Computed values

Crystal  Symmetry  System  Theory  Remark  Result
S impurity in the Σ17 (410)/[001] symmetrical tilt grain boundary of fcc Cu  -  most stable site, solute coverage of 1 atom per 0.79 nm²  r2SCAN meta-GGA  -  shortest S–Cu interatomic distance involving the solute 2.27 Å; S solute charge from Bader analysis -0.78 e; Voronoi cell volume of the S solute 12.4 Å3
β-Si3N4 (0001) slab with 6.0 surface NH2 and 6.0 surface NH per square nanometer  -  etch step (*N)2(*NH)SiF + H2O(g) → (*N)2SiF(OH)···*NH2 (H2O adding across the Si-N back bond (to *NH)), 1.50 nm^2 surface supercell  r2SCAN+rVV10  this method missed its lab check on barriers  energy barrier from the adsorbed state 1.65 eV; energy of the transition state relative to the isolated reactants 1.21 eV; energy barrier for the back reaction 0.67 eV
WZ AlN(0001) between (0001)-oriented ruthenium plates with no voltage across them  -  8 cation planes thick, hcp Ru strained to fit the film, abrupt single-domain model  r2SCAN+rVV10  not checked against measurements  out-of-plane polarization ratio P_mid-film/P_bulk 100 %
low-density non-crystalline SiO2  -  one N2 molecule, deepest energy well in a single cell, centered 3.19 Å from the closest atom of the undisturbed matrix, with a closest contact of 3.18 Å between N and O  PBE0-D3(BJ) on r2SCAN+rVV10 geometries  not checked against measurements; the glass is a bond-switching model  insertion energy (from the gas phase, negative when bound) -0.24 eV
B-tantalum(V) oxide  -  Cu at the Ta position  HSE06 hybrid DFT  -  nearest-neighbour Cu–O distance, charge state +1 1.86 Å; displacement of Cu from the lattice site in charge state +1 0.49 Å; nearest-neighbour Cu–O distance, charge state 0 1.86 Å; displacement of Cu from the lattice site in charge state 0 0.45 Å; nearest-neighbour Cu–O distance, charge state -2 1.90 Å; displacement of Cu from the lattice site in charge state -2 0.13 Å
gaseous Nb(OEt)  -  name: ethoxoniobium  ωB97M-V//ωB97X-D3(BJ)  the triplet is spin-contaminated, so the true gap may differ much  electronic energy of the S = 1 state relative to the S = 2 state 0.17 eV
atomic H adsorbed on bare TiN(111), ending in Ti  -  1.08 adsorbates per nm²  rev-vdW-DF2  the same calculation in r2SCAN+rVV10 missed its lab check  adsorption energy, negative when adsorption is favourable -3.76 eV; E(adsorbate/surface) − E(surface) − ½E(H2) -1.33 eV
initially clean Pt(111) after adsorption of 7.5 H atoms per nm²  -  removal of one surface atom as PtH(g), 0.80 nm^2 surface supercell  r2SCAN+rVV10  not checked against measurements; an upper bound; r2SCAN+rVV10's magnetism here may be an artefact  lowest removal energy found among the sites, with any ligands supplied by the surface 6.32 eV
cleavage of hydrogen from surface-bound H2O, with OH and H both staying adsorbed, on Al3Ta(110) terminated by aluminum  -  -  RPBE//rev-vdW-DF2  not checked against measurements  ΔE of reaction with adsorbates at infinite separation -0.72 eV
hexagonal gallium(III) nitride  P6_3mc  substitutional Te on the N site at the (10-10) IDB*, charge state +1  HSE06 on r2SCAN geometries  not checked against measurements  E_seg at the site nearest the fault plane, negative for binding 0.150 eV; minimum segregation energy among sites near the fault, negative if attractive -0.102 eV
Mo(110) with half a monolayer of O adsorbed at three-fold hollows in a (2×1) pattern  -  C atom (bonded to 4 C) of intact adsorbed tBuCOOH, adsorbate coverage of 0.89 per nm²  r2SCAN+rVV10  -  shortest C–C bond 1.51 Å; longest C–C bond length 1.54 Å; vertical position with respect to the top non-H surface atom prior to adsorption 3.1 Å
hydrogen interstitial defect in amorphous In-Ga-Zn oxide of metal composition In:Ga:Zn = 1:3:2  -  168-atom cell, configuration 4  HSE06 hybrid DFT  a learned potential made the glass; the activation energy is too high, to judge by measurements  E_m (long-range, from the deepest site), q = +1 1.32 eV